Calculated properties

compound	space group	system	lab value	theory	remark	result
RuCoNi2	F-43m	-	-	PET-OMat-S (machine-learned potential)	-	stiffness matrix element C11 137.8 GPa; stiffness matrix element C12 208.0 GPa; stiffness matrix element C44 127.8 GPa
rhombohedral potassium metaniobate	-	under biaxial strain of +1.6% in the (0001) plane, other dimensions fixed	-	WC	-	calculated electronic band gap 2.58 eV
Cu6CrMn2F18	P-3m1	-	-	PBE+U	-	maximum spin magnetic moment on a single atom 4.570 μ_B
Mg2SSe	P3m1	uniaxially strained by +2% along [0001]	-	DFT (PBEsol)	-	cell volume per atom 24.4 Å3/atom
lithium orthotitanate	Cmcm	uniaxially strained by -1% along [001]	-	GLLB-SC	doubtful	mh* (harmonic average over directions) 3.168 m_e
TaTiSi2	Cmmm	-	-	DFT-LDA	doubtful: it includes the strain energy of another functional's geometry	formation energy per atom -0.43 eV atom⁻¹
rock-salt ZrN	Fm-3m	-	-	DFT (r2SCAN)	without LO-TO splitting	ω_max(Γ) 489 1/cm
MgCd3Zn2Te6	P3m1	-2% biaxial strain in the (0001) plane	-	DFT (PBEsol)	-	cell volume per atom 31.2 Å3/atom
anti-Ruddlesden-Popper Ca4Sb2O	-	(001) in-plane biaxial strain of -0.8%	-	CHGNet 0.3.0 (machine-learned potential)	-	energy relative to the unstrained structure 0.623 meV atom⁻¹; mean biaxial stress (tension positive) -0.505 GPa
Hf2ZrNbO8	Pmm2	-1.5% uniaxial strain along [100]	-	AM05	-	calculated electronic band gap 0.00 eV
cubic gallium(III) antimonide	-	-	-	DFT (r2SCAN)	-	cell volume per atom 28.9 Å3/atom
tetragonal hafnium(IV) oxide	-	(001) in-plane biaxial strain of +1%	unstrained HfO2 (phase not stated): smallest direct gap = 5.9 eV	DFT-LDA	-	calculated direct band gap 4.530 eV
Ca2Si2AsP2Cl3	Cm	-	-	DFT (PBEsol)	-	cell volume per atom 23.9 Å3/atom
Ti2AgAl5	P2	-	-	EAM (force field)	-	K0 70 GPa
TiCoNiSi6	P3m1	+1.5% shear strain between [0001] and [11-20]	-	DFT (PBEsol)	-	⟨dNN⟩ 2.311 Å; shortest Si–neighbor distance in the first coordination shell 2.251 Å; longest Si–neighbour distance in the first coordination sphere 2.870 Å
elemental silicon	-	two-dimensional crystal	-	DFT (PBE)	-	⟨dNN⟩ 2.256 Å; distance between the outermost atomic planes 0.000 Å; lattice parameter along the a axis 3.907 Å; ⟨d⟩ from the Si site to its 3 NNs 2.256 Å